compound	symmetry	theory	remark	E_form [eV per atom]
HgInGaTe4	I-4	PET-OMat-S (machine-learned potential)	-	-0.3
intermetallic ScCu₄Ga	Cmmm, no. 65	PET-OMAD-S (machine-learned potential)	-	-0.3
lithium silver indium telluride LiAgIn₂Te₄	I4̄, no. 82	DFT-r2SCAN	-	-0.6
intermetallic MgTiAuCu	F4̄3m, no. 216	TM	-	-0.2
Mg₄ClF₇	Pm, no. 6	DFT-r2SCAN	-	-3.5
ZnGePAs	I212121	PET-OMAD-S (machine-learned potential)	-	-0.2
sodium gold fluoride Na₂AuF	R3̄m, no. 166	r²SCAN-L	-	-1.5
In2Au2Sn	P-3m1	mBEEF	-	-0.2
Rb2KTlCl4	P2/m	DFT-PBEsol	-	-1.7
intermetallic Fe₃Ir₄Ga	P4/mmm, no. 123	DFT-r2SCAN	-	-0.2
Pb₂MgSSe₂	Cmc2₁, no. 36	DFT-r2SCAN	-	-0.9
YClBr₂	C2/m, no. 12	rVV10	-	-2.3
silver niobium selenide AgNbSe₃	Cmcm, no. 63	DFT (LDA)	doubtful: it includes the strain energy of another functional's geometry	-0.5
Zn₅S₄Te	I4̄m2, no. 119	TM	doubtful: the cell isn't fully relaxed	-0.7
Si₂GeC	Cm, no. 8	revTPSS	doubtful: it includes the strain energy of another functional's geometry	0.3
intermetallic HfTiMoZn	F4̄3m, no. 216	DFT-r2SCAN	-	-0.1